{"formula": "methylated amorphous SiO2 with 2.8 Si-CH3/nm² and 1.4 OH/nm² (model of SiOCH)", "case": "(benzene)(1,3-cyclohexadiene)ruthenium adsorbed, cell footprint 1.45 nm²", "xc": "rev-vdW-DF2//r2SCAN+rVV10", "remark": "not checked against measurements; one patch of a glass that a learned potential made; the slab may have a lower form", "energy change on adsorption of the intact molecule (negative if bound) [eV]": -0.69}
{"formula": "bare (0001) face of ruthenium", "case": "bis(cyclopentadienyl)dihydridomolybdenum adsorbed, cell footprint 1.01 nm²", "xc": "RPBE//r2SCAN+rVV10", "remark": "not checked against measurements; crowded by its periodic images; the adsorbed molecule has a nearly broken bond", "energy change on adsorption of the intact molecule (negative if bound) [eV]": -1.32}
{"formula": "β-Si3N4(0001) with 6.0 OH/nm² and 6.0 NH/nm²", "case": "HfCl4 adsorbed, cell footprint 1.50 nm²", "xc": "rev-vdW-DF2//r2SCAN+rVV10", "remark": "not checked against measurements; includes a surface proton's move; the slab has a lower form", "energy change on adsorption of the intact molecule (negative if bound) [eV]": -1.25}
{"formula": "bare (110) face of tungsten", "case": "MoOCl4 adsorbed on a full inhibitor layer of 3-hexyne (bound by hexyne → C6H9* + ½ H2; 3.4 per nm²), less one molecule per cell,, cell footprint 1.48 nm²", "xc": "rev-vdW-DF2//r2SCAN+rVV10", "remark": "not checked against measurements", "energy change on adsorption of the intact molecule (negative if bound) [eV]": -2.80}